Simulation summary

bimolecular gas-phase exchange WF6 + AlH3 → WHF5 + AlH2F by PBE0-D3(BJ)//ωB97X-D3(BJ) (remark: not checked against measurements) => enthalpy change at 298 K from the separated reactants to the singlet activated complex of step 1 of 2 1.7 kJ/mol
clean RuAl(110), surface Ru atom (bonded to 6 Al and 4 Ru, and to 2 C of the adsorbate; 0.2 Å above the adsorbate-free surface's top heavy atom; one of 2 alike) beside reacted Mo(CO)6 (split into C5MoO5 (on Al and Ru) and CO (on Al and Ru)), coverage = 1.00/nm2 by r2SCAN ΔSCF on r2SCAN+rVV10 geometries (remark: its lab check passed, but had no case like this; its calibration, in a metal, may not carry over; other products may be lower) => Ru 3d5/2 XPS peak position on a Fermi-referenced binding-energy scale calibrated with one measured line 279.11 eV
amorphous Si3N4 with 4.3 NH2 and 4.3 NH per nm², reaction N-H* + MoCl5 → N-MoCl4* + HCl at a full inhibitor layer of trichloro(propyl)silane (bound by Si(nPr)Cl3 + H* → SiC3H7Cl2* + HCl; 2.6 per nm²), 1.16 nm² cell, gas at 10 Pa by transition-state theory on optB88-vdW//r2SCAN+rVV10 (remark: not checked against measurements; from a constrained structure, not a true saddle; its edge-sharing tetrahedra may be unusually reactive; one patch of a glass that a learned potential made; the slab has a lower form; with estimated vibrations) => log10 of the net rate per site in s⁻¹ at 250 °C, ignoring competing reactions -13.0, log10 of the net rate per site in s⁻¹ at 400 °C, ignoring competing reactions -10.5, log10 of the net rate per site in s⁻¹ at 550 °C, ignoring competing reactions -9.0
gaseous RhBr3⁺, quartet, cation of: rhodium tribromide by ωB97X-D3(BJ) (remark: a ground state's spin is unsure; the ion may have a lower form) => length of the shortest bond between central Rh and ligand Br 2.225 Å, longest Rh–Br distance from the central atom to a ligand 2.260 Å, narrowest Br–Rh–Br angle 106 degrees, maximum Br–Rh–Br valence angle 149 degrees
elementary step SiI* + H* → HI* + Si* on tetragonal MoSi2(112) with Si termination by harmonic transition-state theory on optB88-vdW//rev-vdW-DF2 (remark: the same calculation in rev-vdW-DF2 missed its lab check on barriers; the surface itself rearranges; only an estimate, as no saddle converged) => log10 of the forward rate constant in site⁻¹ s⁻¹ at 200 °C and unit coverages -0.1, log10 of the forward rate constant in site⁻¹ s⁻¹ at 300 °C and unit coverages 2.1, log10 of the forward rate constant in site⁻¹ s⁻¹ at 400 °C and unit coverages 3.8
w-GaN:Y with Y at 8.33% of cation sites, film orientation (0001), +3% biaxial strain, single quasi-random Ga44Y4N48 supercell, lowest unconstrained path located for switching 48 formula units by r2SCAN+rVV10 (remark: not checked against measurements) => activation barrier for ferroelectric switching 87.0 meV per formula unit
aqueous [ZrF(OH)(H2O)6]²⁺, dodecahedral, singlet by ωB97M-V/SMD//B3LYP-D4 with no outer waters => WBI of the Zr-F bond 0.70, Wiberg index for the zirconium–hydroxide bond 0.91, Zr–O_w Wiberg bond index (min) 0.28, highest WBI among the Zr–H2O bonds 0.34
amorphous phase of In-Ga-Zn-O with 10:1:1 cation stoichiometry, O atom (bonded to 4 In at 2.19 to 2.36 Å), defect-free, melt-quenched sample 3 by r2SCAN with semicore states (remark: such values missed their lab check; a learned potential made the glass) => ¹⁷O QCC (C_Q) -1.48 MHz
reaction of [Cd(H2O)7]²⁺ with H2PO4⁻ in water to give [Cd(H2PO4)(H2O)5]⁺ and 2 H2O, ligand, in any protonation state: phosphate by DLPNO-CCSD(T)/CBS//B3LYP-D4 plus ωB97M-V/SMD solvation with no outer waters (remark: the same calculation in ωB97M-V/SMD missed its lab check; the method's mean absolute error on like measurements is 9.5 log units) => log10 of the stability constant at 25 °C 6.2
amorphous SiO2 film surface with an areal OH density of 4.1/nm², reaction [C7H17NO2Si]H* + MoCl5 → [C7H17NO2Si]MoCl4* + HCl at a full inhibitor layer of (3-aminopropyl)triethoxysilane (bound by APTES + H* → SiC7H18NO2* + C2H6O; 1.4 per nm²), 1.45 nm² surface unit cell, gas-phase pressure of 10 Pa by transition-state theory on rev-vdW-DF2//r2SCAN+rVV10 (remark: not checked against measurements; an unconfirmed saddle; one patch of a glass that a learned potential made; the separated products may be too high; the slab has a lower form; with estimated vibrations) => log10 of the net rate per site in s⁻¹ at 250 °C, ignoring competing reactions 1.6, log10 of the net rate per site in s⁻¹ at 400 °C, ignoring competing reactions 1.2, log10 of the net rate per site in s⁻¹ at 550 °C, ignoring competing reactions 1.0
Langmuir–Hinshelwood reaction between MoO2(NH)Br2* and H* giving MoO2(NH)Br* and HBr* on Mo/N-terminated beta-Mo2N(001) by RPBE//rev-vdW-DF2 (remark: close to its periodic image, so may depend on the cell's size; only an estimate, as no saddle converged) => activation barrier with respect to the separately adsorbed reactants 1.92 eV
CH3CH* → CH3C* + H* on the Sc/Si-terminated ScSi(010) surface (lattice constants c < a < b) by rev-vdW-DF2 (remark: this method missed its lab check) => forward barrier E_a,fwd, referenced to the adsorbed reactant 0.82 eV
polar orthorhombic (Pca21) ZrO2 with Al on 12.5% of the cation sites and Nb on 12.5% of the cation sites, stress-free, one quasi-random Zr24Al4Nb4O64 cell by r2SCAN+rVV10 (remark: not checked against measurements) => lattice constant a 5.309 Å, b 4.976 Å, lattice parameter c 5.041 Å
bare (111)-oriented rhodium surface, C atom (in C2H5S; bonded to 2 H, C and S) of reacted EtSH (split into C2H5S (on Rh) and H (on Rh)), coverage = 1.01/nm2 by PBEsol ΔSCF on r2SCAN+rVV10 geometries (remark: not checked against measurements; other products may be lower) => core-level C 1s binding-energy shift (relative to C bonded to 2 H, C and S in gaseous EtSH, after adding the adsorbate-free surface's work function) -1.38 eV
polar orthorhombic (Pca21) Hf0.75Zr0.25O2 with uncompensated vacancies on 3.12% of the O sites, stress-free, one quasi-random Hf24Zr8O62 cell, single domain, axis 1 the long one and 3 along the polarization as counted from fluorite by r2SCAN+rVV10 (remark: not checked against measurements) => stiffness matrix element C44 95 GPa, stiffness matrix element C55 95 GPa, stiffness matrix element C66 137 GPa
gas-phase reaction Si(CH3)2(N(CH3)2)2 + Si(OCH3)(OSiH3)3 → Si(CH3)2(OCH3)(N(CH3)2) + Si(OSiH3)3(N(CH3)2), second reactant: a molecular model of a methoxy group; surface modeled: silica by ωB97M-V//ωB97X-D3(BJ) => Eckart tunneling coefficient of the highest-lying transition state at 100 °C 1, Eckart tunneling coefficient of the highest-lying transition state at 200 °C 1, Eckart tunneling coefficient of the highest-lying transition state at 300 °C 1, Eckart tunneling coefficient of the highest-lying transition state at 400 °C 1